| formula | symmetry | system | functional | result | measured |
|---|---|---|---|---|---|
| hcp nickel(10-11) surface | P6_3/mmc | t_film = 3.7 Å | DFT (r2SCAN) | E_vac − E_F 4.92 eV | Ni (Fm-3m): work function = 4.96 eV (average value) |
| NbPtCu(11-20) surface | P-6m2 | t_film = 4.3 Å | r2SCAN+SOC | N(E) within ~0.2 eV of E_F 0.924 states/eV per atom | - |
| Ba4CaInAl5 | P-6m2 | Hg-on-Al substitution (HgAl) (4-fold site), 1/20 substitution | hybrid DFT (HSE06) | N(E) within ~0.4 eV of E_F 0.493 states/eV per atom | - |
| PbO2 | C2/m | (110) surface, 8.8 Å film | TM | IP 6.75 eV | - |
| ordered Rb0.2Na0.8I(100) surface | C2/m | t_film = 13.4 Å | DFT (PBEsol) | electron affinity (EA) 2.63 eV | - |
| Pt3Sn | P63/mmc | (0001) surface, 4.6 Å film | vdW-DF2 | E_vac − E_F 5.19 eV | - |
| KTlO2(11-20) surface | R-3m | t_film = 5.2 Å | HISS | IP 5.82 eV | - |
| Ta2PdNiSi4 | Pm | - | GAM | calculated band gap 0.00 eV | - |
| 8H-ZnS | P63mc | Re substituting for Zn (site 2 of 4), 1 in 24 | SevenNet-0 (machine-learned potential) | ΔE_sub 3.50 eV | - |
| Ti6Pb2O | P-3m1 | (10-10) surface, 10.3 Å film | hybrid DFT (HSE06) | N(E) within ~0.2 eV of E_F 0.657 states/eV per atom | - |
| La2FeGaC | P4/mmm | - | PBEsol+DMFT | largest lasting magnetic moment of any d shell in the paramagnetic regime 1.020 μ_B; highest instantaneous on-site magnetic moment of the d electrons 2.047 μ_B; quasiparticle mass renormalization 2.002 | - |
| CoPt2Ni | Pmm2 | - | DFT (r2SCAN) | heat of formation -0.09 eV/atom | - |
| potassium tetrafluoridobromate(III) | I4/mcm | Ba-on-K substitution (BaK), 1/4 substitution | hybrid DFT (HSE06) | calculated max. energy gap near E_F 2.554 eV; calculated highest occupied to lowest unoccupied eigenvalue gap 0.000 eV; total spin magnetic moment of the cell 1 μ_B; maximum spin magnetic moment on a single atom 0.196 μ_B | - |
| WNi2 | Immm | - | PET-OMat-S (machine-learned potential) | compression modulus 242 GPa | - |
| Sr4In2Au6SnGe7 | I-42m | - | r2SCAN+SOC | N(E) within ~0.4 eV of E_F 0.267 states/eV per atom | - |
| Rh4Co | R-3m | - | DFT (PBEsol) | unit-cell parameter a 2.649 Å; unit-cell parameter c 32.08 Å; volumetric mass density 12.02 g/cm^3; average nearest-neighbor distance ⟨d_NN⟩ 2.591 Å; minimum nearest-neighbour distance 2.552 Å | - |